First-principles data

Within r²SCAN, a largely disordered BaTa gate on HfSiO₄ (remark: a learned potential made the glass; this method failed its lab check) is found to have a Φm,eff of 3.438 eV.
a BaNb gate on HfO₂ was studied in r²SCAN (remark: a learned potential made the glass; this method failed a lab check: effective work function on HfO₂), where its Φm,eff equals 3.242 eV.
Within r²SCAN, a crystalline WC gate on HfSiO₄, with 7 O/nm² at the interface (remark: a learned potential made the glass; this method failed its lab check) is found to have a Φm,eff of 4.705 eV.
Within r²SCAN, a crystalline Mo₃TiN₄ gate on HfO₂, with 2 O/nm² at the interface (remark: a learned potential made the glass; this method failed its lab check) is found to have a Φm,eff of 4.516 eV.